First-principles data

Crystal & Case & Method & Remark & Result \\
\hline
CHCHCCHCCH(ads) → CHCHCCHCC(ads) + H(ads) on the Ir(100) surface & - & rev-vdW-DF2 & this method missed its lab check & E$_{TS}$ − E$_{IS}$, with the adsorbed reactant as initial state 0.94 eV \\
the reaction (CH3)3CNH2* → (CH3)3CNH* + H* on Mo(110) precovered with 10.7 O per nm² & 1.12 nm² cell & optB88-vdW//rev-vdW-DF2 & the same calculation in rev-vdW-DF2 missed its lab check on clean surfaces' barriers; the layer has a lower arrangement that the search missed; the barrier may be too high, as the path starts above the reactants' lowest state; the layer rearranges into a higher form than its reference, and a lower one may exist & E$_{TS}$ − E$_{IS}$, with the adsorbed reactant as initial state 1.43 eV; transition-state energy relative to that on the clean surface, both referenced to the gas phase 0.52 eV \\
reaction HCl* → Cl* + H* on Ru/Si-terminated CsCl-type RuSi(110) precovered with 6.2 P per nm² & surface cell area 0.97 nm² & r²SCAN+rVV10//rev-vdW-DF2 & the same calculation in rev-vdW-DF2 missed its lab check on clean surfaces' barriers & E$_{TS}$ − E$_{IS}$, with the adsorbed reactant as initial state 0.35 eV; transition-state energy relative to the gas-phase reactant 0.06 eV \\
decomposition of surface-bound RuOF$_{4}$ to surface-bound RuOF$_{3}$ and F on Ru(0001) with 23.6 coadsorbed B atoms per nm² & surface cell area 1.02 nm² & rev-vdW-DF2 & this method missed its lab check on clean surfaces' barriers; it may split as it lands; the layer has a lower arrangement that the search missed; the search may have missed a lower arrangement of the layer & E$_{TS}$ − E$_{IS}$, with the adsorbed reactant as initial state 0.30 eV \\
the reaction HfHCpN* → HfHN* + (Cp)* on Hf/N-terminated HfN(100) & - & r²SCAN+rVV10//rev-vdW-DF2 & the same calculation in rev-vdW-DF2 missed its lab check; DFT didn't follow the whole path & E$_{TS}$ − E$_{IS}$, with the adsorbed reactant as initial state 1.62 eV \\
decomposition AlH(CH$_{3}$)$_{2}$* → AlH(CH$_{3}$)* + CH$_{3}$* on θ-CuAl$_{2}$(101) with Al/Cu termination & - & optB88-vdW//rev-vdW-DF2 & the same calculation in rev-vdW-DF2 missed its lab check; it probably has a faster way to split & E$_{TS}$ − E$_{IS}$, with the adsorbed reactant as initial state 0.30 eV; transition-state energy relative to the gas-phase reactant -1.09 eV \\
the reaction Si3H8* → SiH3SiH2SiH2* + H* on Si-terminated PtSi(011) (axes b < a < c) precovered with 3.8 CH3 per nm² & 1.58 nm² cell & rev-vdW-DF2 & this method missed its lab check on clean surfaces' barriers & E$_{TS}$ − E$_{IS}$, with the adsorbed reactant as initial state 0.39 eV; reverse barrier height, E$_{b}$,rev, from products at infinite separation on the surface 1.73 eV; transition-state energy relative to that on the clean surface, both referenced to the gas phase 0.06 eV \\
decomposition of SiH$_{3}$N(CH$_{3}$)$_{2}$* to N(CH$_{3}$)$_{2}$* + SiH$_{3}$* on t-MoSi$_{2}$(112) with Si termination and a precoverage of 2.4 (CH$_{3}$)$_{3}$CN/nm² & surface cell area 1.65 nm² & r²SCAN+rVV10//rev-vdW-DF2 & the same calculation in rev-vdW-DF2 missed its lab check on clean surfaces' barriers; DFT didn't follow the whole path & E$_{TS}$ − E$_{IS}$, with the adsorbed reactant as initial state 1.13 eV; transition-state energy relative to the gas-phase reactant 0.74 eV \\
reaction Al(CH3CH(CH2)CH3)3* → Al(CH3CH(CH2)CH3)2* + CH3CH(CH2)CH3* on Al-terminated RuAl(100) precovered with 1.9 acac per nm² & 1.61 nm² cell, acac: acetylacetonate & RPBE//rev-vdW-DF2 & the barrier may be too high, as the path starts above the reactants' lowest state; only an estimate, as no saddle converged; the reactant is unbound in this method, so this means little & E$_{TS}$ − E$_{IS}$, with the adsorbed reactant as initial state 0.71 eV \\
elementary step Ti(CH$_{3}$CH(CH$_{3}$)O)4* → Ti(CH$_{3}$CH(CH$_{3}$)O)3* + CH$_{3}$CH(CH$_{3}$)O* on an Cl-precovered (7.7 nm⁻²) Si-terminated C54-TiSi$_{2}$(111) slab & surface cell area 1.82 nm² & optB88-vdW//rev-vdW-DF2 & the same calculation in rev-vdW-DF2 missed its lab check on clean surfaces' barriers; the surface itself rearranges; an adsorbed state may be short-lived; the layer rearranges into a higher form than its reference, and a lower one may exist; may include a further rebuilding of the surface & E$_{TS}$ − E$_{IS}$, with the adsorbed reactant as initial state 0.82 eV \\
dissociation of adsorbed SiFI into SiI* and F* on Si-terminated Mo$_{5}$Si$_{3}$(110) & - & rev-vdW-DF2 & this method missed its lab check & E$_{TS}$ − E$_{IS}$, with the adsorbed reactant as initial state 0.83 eV \\
dissociation of adsorbed WCl$_{5}$ into adsorbed WCl$_{4}$ and Cl on H-covered, Si-terminated tetragonal WSi$_{2}$(112) (7.2 H nm⁻²) & surface cell area 1.24 nm² & RPBE//rev-vdW-DF2 & the layer rearranges into a higher form than its reference, and a lower one may exist; the surface itself rearranges & E$_{TS}$ − E$_{IS}$, with the adsorbed reactant as initial state 0.59 eV \\
Ti(CH$_{2}$)* → Ti* + CH$_{2}$* on the Si/Ti-terminated (0001) surface of Ti$_{5}$Si$_{3}$ & - & RPBE//rev-vdW-DF2 & the program warned about an electronic state; the saddle has no imaginary mode on a rigid slab & E$_{TS}$ − E$_{IS}$, with the adsorbed reactant as initial state 0.05 eV \\
Co(CH$_{2}$CHCH$_{2}$)(CO)$_{3}$* → Co(CH$_{2}$CHCH)(CO)$_{3}$* + H* step on Si-terminated CoSi$_{2}$(111) at a CH$_{2}$CHCH$_{2}$ precoverage of 6.1 nm⁻² & surface cell area 1.49 nm² & optB88-vdW//rev-vdW-DF2 & the same calculation in rev-vdW-DF2 missed its lab check on clean surfaces' barriers; the surface itself rearranges & E$_{TS}$ − E$_{IS}$, with the adsorbed reactant as initial state 2.26 eV; transition-state energy relative to the gas-phase reactant 1.61 eV \\
reaction Rh(EtCp)(chd)* → Rh(chd)* + (EtCp)* on Rh(211) precovered with 7.9 NH per nm² & 1.78 nm² cell, chd: 1,3-cyclohexadiene & RPBE//rev-vdW-DF2 & only an estimate, as no saddle converged; the reactant is unbound in this method, so this means little & E$_{TS}$ − E$_{IS}$, with the adsorbed reactant as initial state 2.58 eV \\
hydrogen transfer to the surface (CH$_{2}$* → CH* + H*) on Si-terminated TaSi$_{2}$(10$\bar{1}$2) with an initial Si adatom density of 15.7 nm⁻² & surface cell area 1.53 nm² & r²SCAN+rVV10//rev-vdW-DF2 & the same calculation in rev-vdW-DF2 missed its lab check on clean surfaces' barriers; the layer has a lower arrangement that the search missed; the barrier may be too high, as the path starts above the reactants' lowest state; the surface itself rearranges; the layer is metastable; only an estimate, as no saddle converged & E$_{TS}$ − E$_{IS}$, with the adsorbed reactant as initial state 1.87 eV; transition-state energy relative to that on the clean surface, both referenced to the gas phase 0.49 eV \\
HCHO* → HCO* + H* on Al/Cu-terminated η2-CuAl(001) (axes b < c < a) & - & rev-vdW-DF2 & this method missed its lab check & E$_{TS}$ − E$_{IS}$, with the adsorbed reactant as initial state 0.84 eV; transition-state energy relative to the gas-phase reactant -1.34 eV \\
SiH$_{3}$CH$_{3}$(a) → SiH$_{2}$CH$_{3}$(a) + H(a) on Si-terminated Mo$_{3}$Si(110) predosed to a coverage of 7.4 Br atoms/nm² & surface cell area 1.35 nm² & rev-vdW-DF2 & this method missed its lab check on clean surfaces' barriers; the layer rearranges into a higher form than its reference, and a lower one may exist & E$_{TS}$ − E$_{IS}$, with the adsorbed reactant as initial state 0.94 eV; reverse barrier height, E$_{b}$,rev, from products at infinite separation on the surface 0.66 eV; transition-state energy relative to the gas-phase reactant 0.71 eV \\
surface reaction CHCHC* → CHC* + CH* on the Si termination of HfSi(210) indexed with b < c < a & - & r²SCAN+rVV10//rev-vdW-DF2 & the same calculation in rev-vdW-DF2 missed its lab check & E$_{TS}$ − E$_{IS}$, with the adsorbed reactant as initial state 1.76 eV \\
reaction Ni(CH2CHCH2)(Cp)* → Ni(CH2CCH2)(Cp)* + H* on Ni-terminated δ-Ni2Si(100) (axes b < a < c) precovered with 13.4 Si per nm² & surface cell area 1.05 nm² & rev-vdW-DF2 & this method missed its lab check on clean surfaces' barriers; the surface itself rearranges & E$_{TS}$ − E$_{IS}$, with the adsorbed reactant as initial state 2.47 eV; transition-state energy relative to the gas-phase reactant 0.20 eV \\
elementary step SiH$_{2}$I$_{2}$* → SiHI$_{2}$* + H* on NiSi(111) (Ni/Si termination, Cl precoverage 6.9 nm⁻²) & surface cell area 1.16 nm² & r²SCAN+rVV10//rev-vdW-DF2 & the same calculation in rev-vdW-DF2 missed its lab check on clean surfaces' barriers; it may split as it lands & E$_{TS}$ − E$_{IS}$, with the adsorbed reactant as initial state 0.82 eV \\
reaction Sc(acac)3* → Sc(acac)2* + acac* on Al/Sc-terminated Al3Sc(111) precovered with 4.9 CH3 per nm² & 2.03 nm² cell, acac: acetylacetonate & optB88-vdW//rev-vdW-DF2 & the same calculation in rev-vdW-DF2 missed its lab check on clean surfaces' barriers; DFT didn't follow the whole path & E$_{TS}$ − E$_{IS}$, with the adsorbed reactant as initial state 0.93 eV; transition-state energy relative to the gas-phase reactant -0.88 eV \\
Ti(CH$_{3}$)Cl$_{3}$* → Ti(CH$_{2}$)Cl$_{3}$* + H* step on Al-terminated Al$_{3}$Ti(110) at a C$_{2}$H$_{5}$ precoverage of 5.7 nm⁻² & surface cell area 1.4 nm² & RPBE//rev-vdW-DF2 & an adsorbed state may be short-lived; the layer rearranges into a higher form than its reference, and a lower one may exist; a lower path may have been missed; the reactant is unbound in this method, so this means little & E$_{TS}$ − E$_{IS}$, with the adsorbed reactant as initial state 3.39 eV \\
the reaction CH2CH* → C2H2* + H* on Al-terminated NiAl(100) & - & optB88-vdW//rev-vdW-DF2 & the same calculation in rev-vdW-DF2 missed its lab check & E$_{TS}$ − E$_{IS}$, with the adsorbed reactant as initial state 0.52 eV \\